Calculations on the reactant adduct in the vapor-phase protolysis step VOCl3 + N2H4 → VO(NH2NH)Cl2 + HCl (multiplicity: singlet) with ωB97X-D3(BJ) yield a distance between the V and Cl atoms whose bond is broken in the reaction of 2.21 Å, a Mayer bond order of the reaction's scissile V–Cl bond of 0.98, a distance between the H and N atoms whose bond is broken in the reaction of 1.02 Å, a Mayer bond order of the reaction's scissile H–N bond of 0.97, a V–N distance (bond formed in the reaction) of 2.18 Å and a Mayer bond order of the V–N bond formed in the reaction of 0.60.